Computed values

At the DFT-r2SCAN level, Co2FeCr (Ama2) shows a G of 91 GPa and a modulus of elasticity in tension of 227 GPa.